hybrid DFT (HSE06) run on rhombohedral RhNaBr6 (No. 148) finished: calculated band gap = 0.00 eV
PET-OMat-S (machine-learned potential) run on Ga3Al2N3P2 (R3m) finished: ΔE_f = -0.47 eV/atom